Calculated properties

rVV10 gives trigonal HfPt₂Se₅Te in P3m1 a density of states within about 0.2 eV of the Fermi energy of 0.189 states/eV per atom, an isotropic shear modulus μ (Hill approximation) of 24.31 GPa, a Young's modulus (Voigt–Reuss–Hill average) of 61.10 GPa, an elastic modulus C11 of 126.5 GPa, an elastic modulus C12 of 37.69 GPa and an elastic modulus C13 of 23.83 GPa.